Simulation summary

## Ca₅Ag₁₂Zn₂ (C2/m)
DFT-r2SCAN results
silver 4d occupation number per atom: 9.9
normalized first moment of the occupied Ag 4d projected density of states about EF: -5.05 eV
zinc 3d occupation number per atom: 10
normalized first moment of the occupied Zn 3d projected density of states about EF: -7.52 eV

## Mg2Ag2Au (C2/m)
DFT-r2SCAN results
theoretical bandgap energy: 0.00 eV